tetragonal CaO2(001) covered by rock-salt PaN(100) | r2SCAN+rVV10 (remark: this method failed a lab check: work of separation) | ideal work of separation: 8.41 J/m²